Computed values

## Pt<sub>2</sub>CuAl in I4/mmm, tetragonal, point defect V<sub>Pt</sub><sup>0</sup>, pure-element reservoirs, 32-atom supercell
AM05 results
remark: doubtful: it includes the strain energy of another functional's geometry
formation energy: 2.17 eV

## Ba<sub>2</sub>SrO<sub>3</sub> in Immm, orthorhombic, point defect Br<sub>O</sub> (site 2 of 2), 6.67% Br-doped
DFT (r2SCAN) results
lattice constant a: 3.857 Å
lattice constant b: 5.503 Å
lattice constant c: 11.70 Å
mean distance from the doped site to its 6 nearest neighbours: 3.037 Å
change in volume per atom: 4.001 %